Computed values

DFT-PBE gives ordered In0.5Ga0.25Al0.25P0.5As0.5 (Pm, monoclinic) (+1.2% biaxial strain in the (010) plane) (remark: doubtful: the gap is so narrow that the bands may be inverted) a m_h* (harmonic average over directions) of 0.086 mₑ.

PBE+D3(BJ) gives cubic perovskite LaAlO3 (+3% uniaxial strain along [110]) a m_h* (harmonic average over directions) of 0.874 mₑ, a strain energy E_s of 10.21 meV per atom and a σ_uniaxial (tensile > 0) of 9.798 GPa.

DFT-PBE gives Ge2N2O (Cmc21, orthorhombic) (-1.2% uniaxial strain along [001]) a m_h* (harmonic average over directions) of 1.701 mₑ, a strain energy E_s of 1.559 meV per atom and a σ_uniaxial (tensile > 0) of -2.683 GPa.

DFT-PBE gives ordered Hf0.25Zr0.75O2 (I-42m, tetragonal) (+0.8% biaxial strain in the (110) plane) (remark: doubtful) a m_h* (harmonic average over directions) of 1.293 mₑ.

DFT-PBEsol predicts that HgBe7S6Te2 (P3m1) has a m_h* (harmonic average over directions) of 0.337 mₑ.

DFT-r2SCAN predicts that γ-GaSe (R3m) (-2% biaxial strain in the (0001) plane) has a m_h* (harmonic average over directions) of 0.351 mₑ. In the lab, GaSe (phase not stated) shows a hole mass of 0.5 m_e (density-of-states, approximate value, p-type, Hall constant).

r2SCAN+D3(BJ) gives AlB3N4 (Imm2, orthorhombic) (at 4.5 GPa) (remark: doubtful) a m_h* (harmonic average over directions) of 1.130 mₑ.

DFT-PBEsol predicts that β-Si3N4 (P63/m) (-0.5% biaxial strain in the (10-10) plane) has a m_h* (harmonic average over directions) of 1.021 mₑ, a strain energy E_s of 0.934 meV per atom and a mean biaxial stress (tension positive) of -2.359 GPa.

DFT-PBEsol gives In2GaAl3N6 (Cm) (-2.25% biaxial strain in the (001) plane) a m_h* (harmonic average over directions) of 1.183 mₑ, a strain energy E_s of 12.49 meV per atom and a mean biaxial stress (tension positive) of -7.380 GPa.

DFT-PBEsol gives Zn3SeTe2 (P3m1, trigonal) (+1% biaxial strain in the (0001) plane) a m_h* (harmonic average over directions) of 0.224 mₑ, a strain energy E_s of 1.563 meV per atom and a mean biaxial stress (tension positive) of 1.066 GPa.

PBE+D3(BJ) predicts that BPO4 (I222) (+3% uniaxial strain along [100]) has a m_h* (harmonic average over directions) of 3.323 mₑ, a strain energy E_s of 12.62 meV per atom and a σ_uniaxial (tensile > 0) of 12.68 GPa.

DFT (LDA) predicts that AlNbO4 (Cmmm) has a m_h* (harmonic average over directions) of 1.601 mₑ, an arithmetic mean of the Voigt and Reuss shear moduli of 123.8 GPa, a VRH-averaged elastic modulus E of 316.6 GPa, a Poisson's ratio (Hill) of 0.279 and a longitudinal acoustic velocity (polycrystalline average) of 8.947 km s⁻¹.

GLLB-SC gives AuScO2 (P63/mmc, hexagonal) (+3% biaxial strain in the (0001) plane) a m_h* (harmonic average over directions) of 0.896 mₑ.

DFT (LDA) gives defect chalcopyrite CdAl2Te4 (I-4, tetragonal) (-3% biaxial strain in the (001) plane) a m_h* (harmonic average over directions) of 0.254 mₑ, a strain energy E_s of 8.024 meV per atom and a mean biaxial stress (tension positive) of -1.463 GPa.

GFN1-xTB (tight binding) gives 15R-SiC (-0.5% biaxial strain in the (0001) plane) a m_h* (harmonic average over directions) of 1.021 mₑ, a strain energy E_s of 0.873 meV per atom and a mean biaxial stress (tension positive) of -2.495 GPa. As measured, unstrained SiC (6H, P63mc) has a hole mass of 1 m_e.

GFN1-xTB (tight binding) gives ordered Ge0.2Si0.8C (I-4m2, tetragonal) (+2.4% biaxial strain in the (001) plane, other dimensions held) (remark: doubtful) a m_h* (harmonic average over directions) of 0.700 mₑ.

DFT-PBE predicts that barium monoferrite (BaFe2S4) has a m_h* (harmonic average over directions) of 2.486 mₑ and a maximum atom-resolved spin moment of 2.595 Bohr magnetons.

DFT (LDA) gives ordered AlSb0.5As0.5 (Ima2, orthorhombic) a m_h* (harmonic average over directions) of 0.187 mₑ.

PBE+D3(BJ) gives PbHfN2 (P3m1, trigonal) a m_h* (harmonic average over directions) of 0.717 mₑ.

WC gives LiH2OCl (Cmcm, orthorhombic) (remark: doubtful) a m_h* (harmonic average over directions) of 1.361 mₑ.

DFT-PBE gives Sc5AlN6 (P-6m2) a m_h* (harmonic average over directions) of 0.362 mₑ.

DFT-PBEsol predicts that Pb2ZrSnO6 (P4mm, tetragonal) (on the lattice of Pb2ZrTiO6) has a m_h* (harmonic average over directions) of 0.586 mₑ.

DFT-r2SCAN gives CdSiO3 (C2/m, monoclinic) (remark: doubtful) a m_h* (harmonic average over directions) of 1.336 mₑ.

DFT-PBE gives ordered SrZr0.5Hf0.5O3 (P4/mbm, tetragonal) (remark: doubtful) a m_h* (harmonic average over directions) of 2.507 mₑ.

GLLB-SC gives ordered Hf0.5Zr0.5O2 (Pmmn, orthorhombic) (-1% biaxial strain in the (001) plane) (remark: doubtful) a m_h* (harmonic average over directions) of 1.313 mₑ.

WC gives BaTiO3 (C2221, orthorhombic) (+0.5% uniaxial strain along [001]) a m_h* (harmonic average over directions) of 1.797 mₑ.

DFT (LDA) gives GaY3N4 (P-43m, cubic) a m_h* (harmonic average over directions) of 1.371 mₑ.

DFT-PBE predicts that Ba2Sr2MoRuO8 (Amm2, orthorhombic) (+2% biaxial strain in the (001) plane) (remark: doubtful) has a m_h* (harmonic average over directions) of 2.122 mₑ.

DFT-PBE gives HfSiC2 (P63mc, hexagonal) a m_h* (harmonic average over directions) of 0.424 mₑ.

DFT (LDA) predicts that ordered PbSe0.5S0.5 (P-4m2, tetragonal) (remark: doubtful) has a m_h* (harmonic average over directions) of 0.575 mₑ.

DFT-PBEsol predicts that ordered Mg0.5Cd0.5Sc2O4 (F-43m, cubic) has a m_h* (harmonic average over directions) of 1.062 mₑ, an arithmetic mean of the Voigt and Reuss shear moduli of 64.70 GPa, a VRH-averaged elastic modulus E of 170.2 GPa, an elastic stiffness constant C11 of 213.1 GPa and an elastic stiffness constant C12 of 123.3 GPa.

DFT-PBE predicts that LaBiAl2O6 (R32, rhombohedral) (-0.75% biaxial strain in the (0001) plane) has a m_h* (harmonic average over directions) of 1.957 mₑ, a strain energy E_s of 1.821 meV per atom and a mean biaxial stress (tension positive) of -3.183 GPa.